First-principles data

trigonal InGeTe3 (space group P-31m, trigonal), sheet, 2 layers by rVV10 -> cleavage energy 0.40 J/m²
trigonal WMo2O8 (space group P-3m1, trigonal), sheet, 2 layers by rev-vdW-DF2 -> cleavage energy 0.45 J/m²
tetragonal Y2O2BrI (space group P4mm, tetragonal), sheet, 2 layers by rVV10 -> cleavage energy 0.33 J/m²
1T-PdSe2 (space group P-3m1), sheet, 2 layers by r2SCAN+D3(BJ) -> cleavage energy 0.66 J/m²
monoclinic V2MoTe6 (space group C2/m, monoclinic), sheet, 1 layer by r2SCAN+D3(BJ) -> cleavage energy 0.45 J/m²
trigonal GaTeSiAs (space group P3m1, trigonal), sheet, 3 layers by HSE06+D3 -> cleavage energy 0.23 J/m²
monoclinic Mo3S2Se3Te (space group Cm, monoclinic), sheet, 1 layer by PET-OMAD-S+D3(BJ) (machine-learned potential) -> cleavage energy 0.92 J/m²
monoclinic HfZrS4 (space group C2/m, monoclinic), sheet, 2 layers by MACE-MPA-0+D3(BJ) (machine-learned potential) -> cleavage energy 0.40 J/m²
rhombohedral InGaSTe (space group R3m, rhombohedral), sheet, 1 layer by r2SCAN+D3(BJ) -> cleavage energy 0.28 J/m²
orthorhombic ZnSbI (space group Cmcm, orthorhombic), sheet, 2 layers by HSE06+D3 -> cleavage energy 0.14 J/m²
MgMn2O8 (space group P-3m1), sheet, 1 layer by HSE06+D3 -> cleavage energy 0.20 J/m²
Zr2NbTe6 (space group C2/m), sheet, 1 layer by r2SCAN+D3(BJ) -> cleavage energy 0.37 J/m²